Computed values

The reaction N-Zr(NMe2)3* + NH3 → N-Zr(NH2)(NMe2)2* + HNMe2 (co-reactant's ligand exchange; following N-H* + Zr(NMe2)4 → N-Zr(NMe2)3* + HNMe2; the grafted Zr is bonded to one NH and one NH2 of the surface) on β-Si3N4(0001) with 6.0 NH2 and 6.0 NH per nm² (1.50 nm² cell) was studied in transition-state theory on ωB97M-V//r2SCAN+rVV10 (remark: r2SCAN+rVV10 missed its lab check on barriers), where its log10 of the rate of crossing the barrier in s⁻¹ (from the gas at 1 Torr, per free site, 100 °C) equals -4.7, its log10 of the rate of crossing the barrier in s⁻¹ (from the gas at 1 Torr, per free site, 200 °C) equals -3.4, its log10 of the rate of crossing the barrier in s⁻¹ (from the gas at 1 Torr, per free site, 300 °C) equals -2.6, its log10 of the rate of crossing the barrier in s⁻¹ (from the gas at 1 Torr, per free site, 400 °C) equals -2.0, its log10 of the rate constant of crossing the barrier in s⁻¹ (from the adsorbed state, 100 °C) equals -1.7 and its log10 of the rate constant of crossing the barrier in s⁻¹ (from the adsorbed state, 200 °C) equals 1.2. Within PBEsol, Ta diffusing along the Σ11 (113)[1-10] STGB of fcc Ir (remark: the same calculation in r2SCAN missed its lab check) is found to have an activation energy including any defect formation (along [1-10]) of 3.01 eV, an activation energy including any defect formation (along [33-2]) of 4.23 eV, an activation energy in the easiest direction minus the bulk's of -1.73 eV and an activation energy in the easiest direction minus the bulk's, plus the segregation energy of -1.83 eV. A Ga atom (with a share of the trapped electrons; neighbours O at 1.89, 1.90 and 1.92 Å; nearest metal In at 2.66 Å; 1.52 Å from the defect) at an O vacancy (charge 0; the missing O was bonded to 1 In and 2 Ga; nearest metals Ga at 1.5 Å, In at 1.8 Å, Ga at 2.3 Å, Ga at 3.2 Å and Ga at 3.4 Å) in a-InGaO (In:Ga = 1:5) was studied in HSE06 on r2SCAN geometries (remark: such values missed their lab check; a learned potential made the glass), where its quadrupole coupling C_Q of ⁷¹Ga equals 22.5 MHz and its field-gradient asymmetry η equals 0.75. Within PBEsol, polar orthorhombic (Pca21) ZrO2 with Nd on 6.25% of the cation sites and compensating vacancies on 1.56% of the O sites ((111) film at -2% biaxial strain, one quasi-random Zr30Nd2O63 cell, lowest unconstrained path found for polarization reversal in 32 formula units) (remark: not checked against measurements) is found to have a switching barrier of 26.6 meV per formula unit. the protonolysis channel of the gas-phase ScBr3 + (CH3)2NNH2 reaction leading to Sc(CH3N(CH3)NH)Br2 + HBr was studied in ωB97X-D3(BJ), where its Sc-Br distance (reacting bond in the first reactant) equals 2.41 Å, its Sc-Br Mayer bond order (reacting bond in the first reactant) equals 1.12, its Hirshfeld charge on the Sc in the first reactant equals 0.59 e, its H-N distance (reacting bond in the second reactant) equals 1.01 Å and its H-N Mayer bond order (reacting bond in the second reactant) equals 0.99. Within r2SCAN+rVV10, a surface Ru atom (bonded to 9 Ru, and to Hf of the adsorbate; 0.1 Å below the adsorbate-free surface's top heavy atom) beside intact adsorbed Hf(OiPr)4 on pristine ruthenium (0001) substrate (adsorbed at a surface density of 0.63 × 10¹⁴ per cm²) is found to have a shortest bond length Ru-Ru of 2.53 Å, a longest bond length Ru-Ru of 2.88 Å and a bond length Ru-Hf (to the adsorbate) of 2.57 Å. Within ωB97M-V//r2SCAN+rVV10, the reaction SiH3* → SiH3(g) (desorption of a radical) at a surface Si atom on otherwise H-covered 2×1 surface of 3C-SiC(001) (co-adsorbed H on an adjacent Si, slab supercell with 1.52 nm² surface area per side) (remark: not checked against measurements) is found to have a desorption energy of 3.33 eV. Within r2SCAN, a substitutional Nb impurity at the Ta site in B1 TaC (remark: not checked against measurements) is found to have a relaxation volume of 0.3 Å³, a slope of the formation energy with tensile biaxial strain in the (001) plane of -11 meV/% and a slope of the formation energy with tensile strain under uniaxial stress along [100] of -5 meV/%. The F interstitial neighboring a substitutional Fe impurity at the Ga site in wurtzite GaN in #186 (spin magnetic moments of 3 and 4 μB in charge states +1 and 0, respectively, metastable in charge state 0) was studied in HSE06 (remark: the same atoms are lower as another defect; may be a broken-symmetry spin state; the pair isn't bound at some charges; from an extrapolated curve; such barriers missed their lab check, and real ones can be far lower), where its classical capture barrier from the configuration-coordinate curves (electron capture at charge +1) equals 1.68 eV, its Marcus capture barrier (electron capture at charge +1) equals 1.65 eV and its Marcus capture barrier (hole capture at charge 0) equals 0.05 eV. Within r2SCAN, cleavage along the (101) plane of Ga2O3 in #12 (monoclinic β-Ga₂O₃ type, a > c > b, β = 104°, non-planar cut, two Ga-terminated faces interlocking by 1.27 Å) (remark: this cut was chosen for its relaxed work, and a flat one may break fewer bonds) is found to have a largest atomic magnetic moment (at a rigid opening of 2.6 Å) of 0.25 μB, a largest atomic magnetic moment (at a rigid opening of 3.6 Å) of 0.30 μB and a largest atomic magnetic moment (rigidly separated, far apart) of 0.32 μB. an SnS-type monolayer of SiGeSeTe (Si and Se above, Ge and Te below) (relaxed from a polar start) was studied in PBEsol (remark: not checked against measurements; another form is lower than the polar one), where its lattice constant along the armchair axis equals 4.221 Å, its lattice constant along the zigzag axis equals 3.989 Å, its thickness between its outer atomic planes equals 2.78 Å, its polar displacement of the metals along the armchair axis equals 0.322 Å and its electrostatic potential step (vacuum above minus below) equals -0.350 V. Within r2SCAN, an added Sn atom in a-HfO2 (averaged over the lowest-energy site in each cell) (remark: not checked against measurements; a learned potential made the glass; an electronic state is unsure) is found to have a transition level above valence band (+2/+1) of 3.10 eV and a transition level above valence band (+1/0) of 3.12 eV.